Calculated properties

ordered W0.25Mo0.75 (space group R-3m)
functional: DFT-r2SCAN
ρλ along the worst axis: 7.15 ×10⁻¹⁶ Ω m²

Y4CAsSe2 (space group P2/m)
functional: DFT-r2SCAN
ρλ along the worst axis: 30.1 ×10⁻¹⁶ Ω m²

SnRh3B (space group R-3m)
functional: DFT-r2SCAN
ρλ along the worst axis: 20.1 ×10⁻¹⁶ Ω m²

Mo5WNb6 (space group Immm)
functional: DFT-r2SCAN
ρλ along the worst axis: 8.09 ×10⁻¹⁶ Ω m²